First-principles data

Compound	Case	Method	Remark	a_iso(²⁷Al) [MHz]	b(²⁷Al) = (A_∥ − A_iso)/2 [MHz]
corundum (alumina)	point defect Ta_Al, charge 0, spin 1, about C3 symmetry, nucleus: Al with 6 O at 1.84 to 1.97 Å, 2.85 Å from the atom with the most spin, mean of 3 alike	r2SCAN on HSE06 geometries	the isotropic part lacks core polarization	1.00	0.65
w-aluminum nitride	Vac_Al–Mg_Al pair, charge -1, spin 3/2, about Cs symmetry, nucleus: Al with 4 N at 1.83 to 1.90 Å, 3.88 Å from the atom with the most spin, mean of 2 alike	r2SCAN on HSE06 geometries	the isotropic part lacks core polarization	-7.62	0.34